Computed values

formula	case	method	remark	result
S diffusion along the coincidence interface of Cu(111) with Al-terminated wurtzite AlN(0001)	matched at 13:9 surface cells, rotated by 13.9°, AlN strained by -2.2% and -2.2%	DFT-r2SCAN	this method missed its lab check; an idealized interface	Q along [$\bar{1}$01] (formation + migration) 1.92 eV; Q along [1$\bar{2}$1] (formation + migration) 1.92 eV; minimum activation energy over directions, referenced to bulk diffusion 0.45 eV; lowest grain-boundary diffusion activation energy relative to bulk, including the segregation energy -0.93 eV
Ag migration along the Ti-terminated Ir(111)/TiN(111) coincidence interface	16:13 surface unit cells, twist angle 13.9°, in-plane strain in TiN of 0.8% and 0.8%	DFT-PBEsol	the same calculation in r2SCAN missed its lab check; an idealized interface; metastable, as the host can rebuild around the defect	Q along [$\bar{1}$01] (formation + migration) 4.04 eV; Q along [1$\bar{2}$1] (formation + migration) 4.04 eV; minimum activation energy over directions, referenced to bulk diffusion -0.37 eV; lowest grain-boundary diffusion activation energy relative to bulk, including the segregation energy -0.72 eV
Y migration in bulk fcc Ir	-	RPBE	the same calculation in r2SCAN missed its lab check	diffusion activation energy Q, including any defect formation 3.46 eV
H diffusion along the Σ5 (210)[001] symmetric tilt grain boundary in bcc W	-	RPBE	the same calculation in r2SCAN missed its lab check	Q along [001] (formation + migration) 0.19 eV; Q along [1$\bar{2}$0] (formation + migration) 0.72 eV; minimum activation energy over directions, referenced to bulk diffusion -0.01 eV; lowest grain-boundary diffusion activation energy relative to bulk, including the segregation energy -0.98 eV
Ru migration in bulk fcc Cu	-	DFT-PBEsol	the same calculation in r2SCAN missed its lab check	diffusion activation energy Q, including any defect formation 2.56 eV
intergranular diffusion of N along the Σ5 (210)[001] symmetrical tilt boundary in fcc Ag	-	RPBE	the same calculation in r2SCAN missed its lab check	Q along [001] (formation + migration) 0.23 eV; Q along [1$\bar{2}$0] (formation + migration) 0.25 eV; minimum activation energy over directions, referenced to bulk diffusion -0.27 eV; lowest grain-boundary diffusion activation energy relative to bulk, including the segregation energy -0.57 eV
O diffusion along the coherent interface of W(001) with TiN(001)	1:1 surface unit cells, twist angle 0°, in-plane strain in TiN of 5.9% and 5.9%	RPBE	the same calculation in r2SCAN missed its lab check; an idealized interface	Q along [010] (formation + migration) 0.36 eV; Q along [$\bar{1}$00] (formation + migration) 0.36 eV; minimum activation energy over directions, referenced to bulk diffusion 0.15 eV; lowest grain-boundary diffusion activation energy relative to bulk, including the segregation energy -1.30 eV
F diffusion along the Σ13 (31-40)[0001] symmetric tilt grain boundary in hcp Ru	-	RPBE	the same calculation in r2SCAN missed its lab check	Q along [0001] (formation + migration) 1.18 eV; Q along [5$\bar{7}$20] (formation + migration) 1.83 eV; minimum activation energy over directions, referenced to bulk diffusion -0.77 eV; lowest grain-boundary diffusion activation energy relative to bulk, including the segregation energy -2.50 eV